{"formula": "CoNi5RuPt5", "sg": "Pmmm", "xc": "r²SCAN", "density [g/cm³]": 15.08, "energy above competing phases [meV/atom]": 37, "cohesive energy [eV/atom]": 5.31, "states at Fermi level [per eV per atom]": 0.86}
{"formula": "Cs2NdDySe2S2", "sg": "Pm", "xc": "r2SCAN+rVV10", "density [g/cm³]": 5.27, "energy above competing phases [meV/atom]": 19}